{"compound": "B2 CoFe", "system": "-1.2% (110) biaxial strain", "method": "DFT (PBEsol)", "remark": "without LO-TO splitting", "top optical phonon [cm⁻¹]": 269}
{"compound": "TiMoC", "space_group": "Cm, No. 8", "method": "PET-OMAD-S (machine-learned potential)", "remark": "without LO-TO splitting", "top optical phonon [cm⁻¹]": 703}